Computed values

According to r²SCAN ΔSCF on r²SCAN+rVV10 geometries, an O atom (in C12H28HfO4; bonded to C and Hf, and to Si of the surface) of reacted Hf(OiPr)4 (split into C9H21HfO3 (on O) and C3H7O (on Si)) on a-SiO2 functionalized with OH at 4.1 groups/nm² (coverage 0.34 × 10¹⁴ cm⁻²) (remark: not checked against measurements; one small patch, and a learned potential made the glass; the surface is metastable, as it has a lower form; other products may be lower) has a core-level O 1s binding-energy shift (relative to O bonded to C and Hf in gaseous Hf(OiPr)4) of 1.66 eV, an initial-state part of the O 1s shift (relative to O bonded to C and Hf in gaseous Hf(OiPr)4) of 1.92 eV and a final-state (screening) part of the O 1s shift (relative to O bonded to C and Hf in gaseous Hf(OiPr)4) of -0.26 eV.
At the HSE06 ΔSCF on r²SCAN geometries level, a hydroxyl's O at interstitial H (charge -1; with two electrons trapped on metals) in amorphous In-Ga-Zn oxide (In:Ga:Zn = 10:1:1) (remark: a learned potential made the glass; without the cell's charged background, about 0.2 eV higher per unit of positive charge; most sites may ionize in a larger cell; some sites aren't minima in HSE06; most sites include a lasting rearrangement of the glass; most sites are probably less stable than at charge +1) shows an O 1s core-level shift (CLS) averaged over the 10 sites with 3 In as bonded neighbours and referenced to the mean O binding energy in the defect-free film of 1.41 eV.
At the HSE06 ΔSCF level, an O atom (bonded to 2 Al at 1.83 to 1.89 Å and 1 Ga at 1.91 Å; 2.5 Å from the defect's centre; 1.0 Å into the amorphous Al2O3 from the interface at the Ga face (0001) of Al0.25Ga0.75N) at an O vacancy (charge 0; 3.0 Å into the amorphous Al2O3 from the interface at the Ga face (0001) of Al0.25Ga0.75N) in a stack of Al2O3 on Al0.25Ga0.75N(0001) (remark: atoms' shifts narrowly missed their lab check; one small model of the interface; the glass has partly ordered) shows an O 1s core-level shift relative to the same atom in the defect-free structure of -0.30 eV.
According to r²SCAN ΔSCF, an O atom (of a hydroxyl; neighbours Ga at 1.86 Å (which has 5 O), Ga at 1.96 Å (6 O); H at 1.014 Å; 1.01 Å from the defect) at an O vacancy holding two H (charge +2; as one H on metal and a hydroxyl; the missing O was bonded to 1 In and 2 Ga; nearest metals Ga at 1.8 Å, Ga at 2.0 Å, In at 2.6 Å, In at 3.3 Å and In at 3.3 Å) in In-Ga-O in the amorphous phase (In:Ga at. ratio 2:1) (remark: a learned potential made the glass; includes a lasting rearrangement of the glass; without the cell's charged background, about 0.2 eV higher per unit of positive charge) has an O 1s chemical shift in binding energy, referenced to the average of all O sites in the defect-free film of 1.29 eV.
At the r²SCAN ΔSCF on r²SCAN+rVV10 geometries level, an O atom (in C11H19O2Ti; bonded to H and Ti, and to Ti of the surface) of the adsorbed product of the step O-Ti(C5Me5)(OMe)2* + H2O → O-Ti(C5Me5)(OH)(OMe)* + MeOH (earlier: Ti(C5Me5)(OMe)3 binds at O-H and loses OMe as MeOH) on hydroxylated (001) face of anatase-phase TiO2 bearing 4.7 terminal OH groups per square nanometer (coverage 0.78 × 10¹⁴ cm⁻²) (remark: not checked against measurements; the real surface's full reconstruction is left out; the product may have lower forms) shows a shift in O 1s core ionisation energy relative to oxygen attached to 2 H in H2O gas of -2.34 eV, an initial-state contribution to the oxygen 1s chemical shift from oxygen with 2 bonded hydrogen neighbours in H2O vapour of 1.36 eV and a final-state term of ΔBE(O 1s) vs. gas-phase H2O (reference O bonded to 2 H) of -3.70 eV.
According to PBEsol ΔSCF on HSE06 geometries, an O atom (bonded to 2 Hf at 2.05 to 2.59 Å and 2 Zr at 2.08 to 2.12 Å; 2.8 Å from the defect's centre; 2.9 Å into the orthorhombic Hf0.5Zr0.5O2 from the interface) at an O vacancy (charge 0; 4.5 Å into the orthorhombic Hf0.5Zr0.5O2 from the interface) in a stack of orthorhombic-phase (100) Hf0.5Zr0.5O2 on top of a-SiO2 (remark: atoms' shifts narrowly missed their lab check; one small model of the interface; the alloy is an ordered stand-in) has an O 1s core-level shift from the average line within undefected orthorhombic-phase Hf0.5Zr0.5O2 of 0.12 eV, an initial-state effect on the O 1s core-level shift relative to the mean O 1s line of defect-free orthorhombic Hf0.5Zr0.5O2 of 0.10 eV and a final-state contribution to the O 1s core-level shift relative to the average line inside defect-free orthorhombic Hf0.5Zr0.5O2 of 0.02 eV.
At the r²SCAN ΔSCF level, an O atom (neighbours Zn at 1.93 Å (which has 3 O), Zn at 1.94 Å (4 O), Zn at 2.01 Å (4 O), Zn at 2.13 Å (4 O); 1.95 Å from the defect) at an O vacancy (charge +2; the missing O was bonded to 4 Zn; nearest metals Zn at 2.1 Å, Zn at 2.4 Å, Zn at 2.5 Å, Zn at 3.1 Å and Zn at 3.2 Å) in In-Zn-O in the amorphous phase (In:Zn at. ratio 1:5) (remark: not checked against measurements; a learned potential made the glass; includes a lasting rearrangement of the glass; without the cell's charged background, about 0.2 eV higher per unit of positive charge) shows an O 1s chemical shift in binding energy, referenced to the average of all O sites in the defect-free film of 0.87 eV.
At the r²SCAN ΔSCF level, the O atom (of those within 4 Å) whose 1s level changes most at interstitial H (charge -1) in In-Ga-O in the amorphous phase (In:Ga at. ratio 1:5) (remark: not checked against measurements; a learned potential made the glass; without the cell's charged background, about 0.2 eV higher per unit of positive charge; some sites include a lasting rearrangement of the glass; most sites probably have a lower form) shows a ΔEB(O 1s) averaged over the 5 sites with a first coordination shell of 1 In and 3 Ga, measured from the mean O value in the film without defects of -0.22 eV.
At the LAK ΔSCF on r²SCAN geometries level, an O atom (neighbours Ga at 1.83 Å (which has 4 O), In at 2.18 Å (6 O), In at 2.21 Å (6 O); 3.71 Å from the defect) at an O vacancy with one H 2.3 Å away (charge -1; as H on metal; the missing O was bonded to 1 In and 2 Ga; the metals nearest to the vacant site are Ga at 1.5 Å, Zn at 1.6 Å, Zn at 2.3 Å, Ga at 2.5 Å and Ga at 3.0 Å) in amorphous-phase InGaZnO4 (remark: not checked against measurements; a learned potential made the glass; metals trap two of the electrons, and in HSE06 such forms are almost never as stable as charge +1; without the cell's charged background, about 0.2 eV higher per unit of positive charge) shows an O 1s chemical shift in binding energy, referenced to the average of all O sites in the defect-free film of -0.08 eV.
At the r²SCAN ΔSCF on HSE06 geometries level, an O atom (bonded to 1 H at 0.97 Å and 2 Al at 1.79 to 1.85 Å; bonded to the added H; 3.8 Å into the amorphous Al2O3 from the interface) at an O vacancy with added H (charge +3; 4.7 Å into the amorphous Al2O3 from the interface) in a stack of amorphous In3GaZn2O8 capped with amorphous Al2O3 (remark: atoms' shifts narrowly missed their lab check; one small model of the interface; includes a wider rearrangement of the stack; atoms move off their sites; the passivant doesn't stay bonded at the defect) shows an O 1s BE shift (reference: mean peak position inside the amorphous Al2O3, defect absent) of 2.47 eV.
At the LAK ΔSCF on r²SCAN geometries level, an O atom (neighbours Zn at 1.91 Å (which has 4 O), Zn at 1.99 Å (4 O), In at 2.09 Å (5 O), Zn at 2.13 Å (6 O); 3.18 Å from the defect) at an O vacancy holding one H (charge +1; as H on metal; the missing O was bonded to 1 In and 3 Zn; nearest metals Zn at 2.0 Å, In at 2.2 Å, Zn at 2.3 Å, In at 3.0 Å and Zn at 3.1 Å) in In-Zn-O in the amorphous phase (In:Zn at. ratio 1:1) (remark: not checked against measurements; a learned potential made the glass; includes a lasting rearrangement of the glass; without the cell's charged background, about 0.2 eV higher per unit of positive charge) shows an O 1s chemical shift in binding energy, referenced to the average of all O sites in the defect-free film of 0.08 eV.
According to r²SCAN ΔSCF on r²SCAN+rVV10 geometries, an O atom (bonded to C; O-C 1.16 Å; one of 3 alike) of intact adsorbed Ni(CO)4 on clean Cu(111) (coverage 1.14 × 10¹⁴ cm⁻²) (remark: not checked against measurements) has an O 1s binding energy shift relative to O bonded to C in gas-phase Ni(CO)4 (work function of the adsorbate-free surface added) of -3.58 eV, an O 1s BE shift, initial-state part (adsorbate-free surface WF added, reference: O bonded to C in gas-phase Ni(CO)4) of -0.17 eV and an O 1s BE shift due to final-state effects, referenced to O bound to C in Ni(CO)4 vapor (WF of the adsorbate-free surface added to the BE) of -3.41 eV.
According to PBEsol ΔSCF on HSE06 geometries, an O atom (bonded to 4 Hf at 2.13 to 2.30 Å; 3.4 Å from the defect's centre; 1.4 Å into the amorphous HfO2 from the interface) at interstitial H (charge +1; 1.9 Å into the amorphous HfO2 from the interface) in a stack of amorphous Al2O3 capped with amorphous HfO2 (remark: atoms' shifts narrowly missed their lab check; one small model of the interface; includes a wider rearrangement of the stack) has an O 1s BE shift (reference: mean peak position inside the amorphous HfO2, defect absent) of 0.84 eV, an O 1s ΔBE (initial-state part, ref. mean BE inside a-HfO2 without the defect) of 0.76 eV and an O 1s CLS, screening part (ref. mean line inside defect-free a-HfO2) of 0.08 eV.
At the PBEsol ΔSCF on r²SCAN+rVV10 geometries level, an O atom (bonded to O and 2 Hf of the surface) of adsorbed atomic O on bare (-111) surface of monoclinic HfO2 (coverage 0.76 × 10¹⁴ cm⁻²) (remark: not checked against measurements; less sure, as electrons probably drifted into a level that the hole pulls down) shows a shift in O 1s core ionisation energy relative to oxygen attached to 2 H in H2O gas of -2.07 eV.
At the HSE06 ΔSCF on r²SCAN geometries level, an O atom (neighbours Ga at 1.80 Å (which has 4 O), Ga at 1.86 Å (5 O), In at 2.33 Å (6 O); 2.6 Å from the defect) at an O vacancy (charge 0; the missing O was bonded to 3 Ga; nearest metals Ga at 1.6 Å, Ga at 2.0 Å, Ga at 2.1 Å, In at 3.3 Å and Ga at 3.4 Å) in amorphous In-Ga oxide (In:Ga = 1:2) (remark: not checked against measurements; a learned potential made the glass; includes a lasting rearrangement of the glass) shows an O 1s chemical shift in binding energy, referenced to the average of all O sites in the defect-free film of -0.33 eV.
At the HSE06 ΔSCF on r²SCAN+rVV10 geometries level, an O atom (in C3H7O; bonded to C, and to Si of the surface) of reacted iPrOH (split into C3H7O (on Si) and H (on N)) on clean β-Si3N4(0001) surface (coverage 0.67 × 10¹⁴ cm⁻²) (remark: not checked against measurements; the surface is metastable, as it has a lower form; other products may be lower) shows a core-electron binding-energy shift of O 1s relative to O bonded to H and C in isopropanol vapour of -1.58 eV.
According to LAK ΔSCF on r²SCAN geometries, an O atom (neighbours Ga at 1.88 Å (which has 4 O), Zn at 1.95 Å (3 O), In at 2.16 Å (5 O); 2.08 Å from the defect) at an O vacancy holding one H (charge -1; as H on metal; the missing O was bonded to 1 In, 1 Ga and 1 Zn; nearest metals Ga at 1.7 Å, In at 2.0 Å, Zn at 2.2 Å, Ga at 3.2 Å and Ga at 3.7 Å) in amorphous In-Ga-Zn-O (In:Ga:Zn = 1:4:1) (remark: not checked against measurements; a learned potential made the glass; metals trap two of the electrons, and in HSE06 such forms are almost never as stable as charge +1; without the cell's charged background, about 0.2 eV higher per unit of positive charge) has an O 1s chemical shift in binding energy, referenced to the average of all O sites in the defect-free film of -0.77 eV.
At the r²SCAN ΔSCF level, an O atom (neighbours Ga at 1.84 Å (which has 4 O), In at 2.16 Å (6 O), In at 2.18 Å (6 O), In at 2.52 Å (6 O)) in In-Ga-O in the amorphous phase (In:Ga at. ratio 3:1) (non-defective cell, melt-quench realization 5) (remark: not checked against measurements; a learned potential made the glass) shows an O 1s chemical shift in binding energy, referenced to the average of all O sites in the defect-free film of 0.53 eV.
At the HSE06 ΔSCF level, an O atom (bonded to 3 Al at 1.71 to 1.95 Å; 2.1 Å from the defect's centre; 0.9 Å into the amorphous Al2O3 from the interface) at an O vacancy (charge +2; 1.9 Å into the amorphous Al2O3 from the interface) in a stack of amorphous Al2O3 film on a β-Ga2O3(-201) substrate (remark: atoms' shifts narrowly missed their lab check; one small model of the interface; the glass has partly ordered) shows an O 1s core-level shift relative to the same atom in the defect-free structure of 1.20 eV.
According to PBEsol ΔSCF on r²SCAN geometries, an O atom (bonded to 2 Mo at 1.97 to 2.08 Å and 1 La at 2.21 Å; bonded to the added La; 1.3 Å outside the electrode's outer plane) at La on Mo's site (1.6 Å into the amorphous SiO2 from the electrode's outer plane) in a stack of amorphous SiO2 between Mo(110) electrodes with 1.8 more O per nm² (remark: atoms' shifts narrowly missed their lab check; one small model of the interface; the stack has a lower, rebuilt form; includes a wider rearrangement of the stack; atoms move off their sites) has an O 1s core-level shift relative to the same atom in the defect-free structure of -0.16 eV, an initial-state O 1s binding energy shift relative to the same atom in the defect-free structure of -0.36 eV and a final-state term of ΔEB(O 1s) relative to the same atom in the defect-free model of 0.20 eV.
According to LAK ΔSCF on r²SCAN geometries, an O atom (neighbours In at 2.14 Å (which has 5 O), In at 2.16 Å (5 O), In at 2.21 Å (5 O), In at 2.23 Å (6 O); 2.68 Å from the defect) at an O vacancy holding one H (charge +1; as H on metal; the missing O was bonded to 4 In; nearest metals In at 2.1 Å, In at 2.2 Å, In at 2.3 Å, In at 2.8 Å and In at 3.8 Å) in amorphous In-Ga-Zn oxide (In:Ga:Zn = 4:1:1) (remark: not checked against measurements; a learned potential made the glass; without the cell's charged background, about 0.2 eV higher per unit of positive charge) has an O 1s chemical shift in binding energy, referenced to the average of all O sites in the defect-free film of 0.33 eV.
At the r²SCAN ΔSCF on HSE06 geometries level, an O atom (bonded to 1 O at 1.45 Å and 2 Zn at 2.15 to 2.17 Å; bonded to the added O; 5.4 Å into the amorphous InGaZnO4 from the interface) at interstitial O (charge 0; 5.3 Å into the amorphous InGaZnO4 from the interface) in a stack of amorphous InGaZnO4 capped with amorphous Al2O3 (remark: atoms' shifts narrowly missed their lab check; one small model of the interface; includes a wider rearrangement of the stack) shows an O 1s core-level shift relative to the same atom in the defect-free structure of 1.51 eV.
At the LAK ΔSCF on r²SCAN geometries level, an O atom (neighbours Ga at 1.85 Å (which has 4 O), Zn at 1.92 Å (3 O), In at 2.05 Å (5 O), Zn at 2.49 Å (6 O); 2.87 Å from the defect) at an O vacancy holding one H (charge +1; as H on metal; the missing O was bonded to 1 In and 2 Zn; nearest metals Zn at 1.9 Å, Zn at 2.0 Å, In at 2.1 Å, In at 3.3 Å and Ga at 3.4 Å) in amorphous In-Ga-Zn-O (In:Ga:Zn = 3:1:2) (remark: not checked against measurements; a learned potential made the glass; without the cell's charged background, about 0.2 eV higher per unit of positive charge) shows an O 1s chemical shift in binding energy, referenced to the average of all O sites in the defect-free film of 0.59 eV.
According to HSE06 ΔSCF on r²SCAN geometries, an O atom (of a hydroxyl; neighbours Zn at 2.05 Å (which has 4 O), Zn at 2.10 Å (5 O), In at 2.30 Å (6 O); H at 0.969 Å; 0.97 Å from the defect) at interstitial H (charge +1; as a hydroxyl; nearest metals Zn at 2.4 Å, Zn at 2.5 Å, Zn at 2.6 Å, Zn at 2.7 Å and In at 2.7 Å) in In-Zn-O in the amorphous phase (In:Zn at. ratio 1:2) (remark: a learned potential made the glass; without the cell's charged background, about 0.2 eV higher per unit of positive charge) has an O 1s chemical shift in binding energy, referenced to the average of all O sites in the defect-free film of 2.03 eV.